First-principles data

Formula  Space group  Theory  Result
Li4Zr2SiGeO10  P-4m2  rigid-ion Morse (force field)  lowest optical-branch frequency at the BZ center (negative for an imaginary mode) -96.77 cm^-1
MnFe2CoPt2  P2/m  PET-OMat-S (machine-learned potential)  incompressibility 188 GPa